Calculated properties

Q: What does a mean-field microkinetic model on RPBE//rev-vdW-DF2 (worse than guessing on published processes) give for AB-type thermal ALD of Ir on the Ir(111) surface (A = Ir(hfac)(CO)2, B = SiH4) (doses: 10 Pa for 2 s then 100 Pa for 10 s, with 5 s purges, hfac: hexafluoroacetylacetonate) (remark: this model missed its lab check; the model has no sink for the precursor's carbon, so any that stays limits growth; no growth of Ir, with solid Ir3Si5 favoured; that may be false, as this functional puts deposition too far uphill)?
A: The net Ir GPC at 100 °C is 0.00 atoms/nm².